DFT results

When a surface O atom (bonded to 2 Zr, and to Hf of the adsorbate; level with the adsorbate-free surface's top heavy atom) beside the adsorbed product of the step Hf(NMe2)4 → Hf(NMe2)3* + NMe2* on clean m-ZrO₂(1̄11) (coverage 0.75 per nm²) is calculated with r2SCAN+rVV10 (remark: the product may have lower forms), the shortest bond length O-Zr is 2.07 Å, the longest bond length O-Zr is 2.22 Å and the bond length O-Hf (to the adsorbate) is 1.98 Å.